First-principles data

Crystal  Space group  Case  Theory  Remark  Result
cubic CaF2  -  point defect Pt(i)  G0W0@r2SCAN + r2SCAN relaxation energies  a lower state may be missing; spin-orbit coupling matters here, and is left out; less sure for a partly filled d or f shell; the host's gap may be too narrow; not converged with the cell's size; not checked against measurements  (+/0) charge transition level above the VBM 6.11 eV; (0/2-) charge transition level above the VBM 7.86 eV
zinc-blende InP  F-43m  vacancy of P next to interstitial H, charge +1, spin 1/2, about Cs symmetry, nucleus: P with 4 In at 2.56 Å, 6.54 Å from the atom with the most spin  HSE  this charge is never the stable one; the isotropic part lacks core polarization  ³¹P isotropic hyperfine interaction a_iso 28.7 MHz; ³¹P dipolar HFC A_dip (A∥ = A_iso + 2A_dip) 4.11 MHz
HfN  Fm-3m  dissolved Cr, rich limits set by the pure elements or spontaneous vacancies, ignoring other compounds  PBEsol on r2SCAN geometries  not checked against measurements  Q_int (equilibrium, Hf-rich, from the most stable site) 6.13 eV; Q_int (equilibrium, N-rich, from the most stable site) 8.03 eV
P-doped γ-InSe (space group R3m), 6.25% P on the Se sublattice, 1.1×10²¹ cm⁻³  -  bulk layered crystal, periodic array of neutral dopants, site beside 3 In (in its layer's lower half, along z), at the undoped r2SCAN+rVV10 lattice, site symmetry 3m, no spin-orbit coupling  HSE06 on r2SCAN+rVV10 geometries  not checked against measurements; another form is close in energy, and other methods may prefer it; the mass is rough, as the band is strongly mixed  band velocity renormalization v/v_undoped at the Fermi surface (corrected for Brillouin-zone folding) 1.02
amorphous In-Zn mixed oxide with a molar In-to-Zn ratio of 2:1  -  Zn atom (bonded to 4 O at 1.89 to 2.01 Å), defect-free, quenched sample 5  HSE06 on r2SCAN geometries  such values missed their lab check; a learned potential made the glass  C_Q(⁶⁷Zn) 22.0 MHz
zircon (ZrSiO4)  -  F(O)–P(Si) center, charge -1, spin 1/2, about C1 symmetry, nucleus: O with 1 P at 1.65 Å and 2 Zr at 2.18 to 2.24 Å, 4.21 Å from the atom with the most spin  HSE  this charge is never the stable one  isotropic part of the ¹⁷O hyperfine tensor -22.5 MHz; anisotropic part b of the ¹⁷O hyperfine interaction (A∥ = a_iso + 2b) -1.92 MHz; CQ(¹⁷O) -4.87 MHz; EFG asymmetry parameter η 0.64; Voronoi spin population of the atom 0.014 electrons; s contribution to the site's PAW-sphere spin magnetisation 0.002 electrons
unfunctionalized (0001) face of hexagonal La2O3  -  surface O atom (bonded to O and 3 La; 2.3 Å below the adsorbate-free surface's top heavy atom; one of 2 alike) beside reacted H2O2 (split into 2 × OH (on La)), coverage 0.83 per nm²  r2SCAN+rVV10  other products may be lower  length of the O–O bond 1.46 angstrom; shortest O–La bond length 2.50 angstrom; maximum O–La bond length 2.61 angstrom
monoclinic HfO2  P21/c  In on Hf's site next to Nb on Hf's site, charge 0, atom: Nb with 7 O at 1.88 to 2.27 Å, part of the defect  HSE06 ΔSCF on r2SCAN geometries  such values missed their lab check, which had only other elements  Nb 3d binding energy minus that of niobium substituting for hafnium in charge state +1 -0.34 eV
N diffusion along the (21-31) twin boundary in hcp Ru  -  -  r²SCAN  this method missed its lab check  interstitial N migration energy along [-12-1-3] 0.56 eV; migration barrier of the interstitial N (in the plane, perpendicular to [-12-1-3]) 1.31 eV
the aqueous cleavage of the Si-N bond of SiF3-N(CH3)SiH3 (a cluster model of SiCN) by water (helped by H3PO4)  -  3 further explicit waters, etchant at 1 mol/L, associative path  PBE0-D3(BJ)/SMD//B3LYP-D4  this method missed its lab check  Gibbs energy of the third reaction intermediate (adduct) minus the summed Gibbs energies of the individual reactants at 25 °C -33.6 kJ/mol; free energy of the fourth transition state (Si–O bond breaking with hydrogen transfer) with respect to the isolated reactants at 25 °C 15.0 kJ/mol; Gibbs free energy change from the separated reactants to the fourth intermediate (an adduct) at 25 °C -12.4 kJ/mol; ΔG(separated reactants → product complex) at 25 °C -29.7 kJ/mol
single Pb adatom on unpassivated Ti-terminated TiN(111)  -  -  transition-state theory on rev-vdW-DF2  the same calculation in r2SCAN+rVV10 missed its lab check on barriers; the search for paths was incomplete; a saddle lies slightly off the traced path; the program warned about an electronic state; only a scale, as the barrier is under 3 kT  adatom hop rate per path along the easy diffusion direction at 100 °C 8.3e+10 s⁻¹; adatom hop rate per path along the easy diffusion direction at 250 °C 1.7e+11 s⁻¹; adatom hop rate per path along the easy diffusion direction at 400 °C 2.5e+11 s⁻¹
clean α-Al2O3(0001) slab  -  C atom (bonded to 2 H and 2 F) of intact adsorbed CH2F2, coverage 0.73 per nm²  HSE06 ΔSCF on r2SCAN+rVV10 geometries  its lab check passed, but had no case like this; less sure, as electrons probably drifted into a level that the hole pulls down  C 1s BE (vs. E_vac of the adsorbate-free surface, one-point calibration to experiment) 295.91 eV